Calculated properties

Crystal	Symmetry	Case	Theory	Highest power factor over relaxation time (300 K) [×10¹⁰ W/(m K² s)]	Highest power factor over relaxation time (600 K) [×10¹⁰ W/(m K² s)]	Highest power factor over relaxation time (900 K) [×10¹⁰ W/(m K² s)]
PtGeO4	C2/m	positive charge carriers (holes)	HSE06 + SOC	21	44	51
rubidium cadmium bromide (RbCdBr3)	Pnma	electron transport	HSE06 + SOC	2.4	6.4	11